With r2SCAN+rVV10, we obtain for H substituting for O (next to 2 Zr) in Pb2ZrTiO6 (Cm) (1 in 18) (remark: doubtful: it includes the strain energy of another functional's geometry) a substitution energy of 4.95 eV. With r2SCAN+D3(BJ)-ATM, we obtain for the point defect S_Br in cubic Fr2LaAgBr6 (Fm-3m, cubic) (substituted fraction x = 1/18) a substitution energy of 2.58 eV. With r2SCAN+D3(BJ), we obtain for the point defect Cl_Se (site 3 of 4) in monoclinic Sn5S6Se4 (Cm, monoclinic) (substituted fraction x = 1/8) a substitution energy of -0.65 eV. With r2SCAN, we obtain for Ti substituting for Ta (next to 8 Mo and 6 Ta) in Ta3Mo5 (I4mm) (1 in 12) a substitution energy of 0.12 eV. Calculations on the point defect Co_Rh in rhombohedral La2Rh3Ni (R-3m, rhombohedral) (substituted fraction x = 1/12) with optB88-vdW (remark: doubtful: it includes the strain energy of another functional's geometry) yield a substitution energy of 1.06 eV. With HSE06, we obtain for the point defect Bi_S in monoclinic Ag2HgSnS2Te2 (C2, monoclinic) (substituted fraction x = 1/8) (remark: doubtful: it includes the strain energy of another functional's geometry) a substitution energy of 1.55 eV. Calculations on As substituting for Si in CaRh2GaSi (I4mm) (1 in 5) with BEEF-vdW (remark: doubtful: it includes the strain energy of another functional's geometry) yield a substitution energy of 0.18 eV. Calculations on vanadium on the scandium site in rhombohedral YScO2 (R-3m, rhombohedral) (substituted fraction x = 1/7) with r2SCAN (remark: doubtful) yield a substitution energy of 2.06 eV. With PBEsol, we obtain for the point defect Pt_Ag in tetragonal Ni3AgCu2Sn2 (P-4m2, tetragonal) (substituted fraction x = 1/4) a substitution energy of -1.07 eV. Calculations on the point defect P_S (next to 1 Ag, 1 In and 2 Sb) in orthorhombic AgInSbS4 (Imma, orthorhombic) (substituted fraction x = 1/16) with HSE06 (remark: doubtful: the cells may differ in a second way, such as a distortion that only some of them made, so their differences needn't come from the stated change) yield a substitution energy of 0.76 eV. With r2SCAN, we obtain for the point defect Ir_Rh in orthorhombic MgZrRh (Pnma, orthorhombic) (substituted fraction x = 1/8) a substitution energy of -0.34 eV. Calculations on the point defect Sn_Ga (site 1 of 2) in trigonal Ga2AlN3 (P31m, trigonal) (substituted fraction x = 1/12) with PBEsol yield a substitution energy of 3.23 eV.